vdW-DF3-opt2 predicts that CrOCl [Pmmn, #59] has a volume of 15.6 Å3/atom.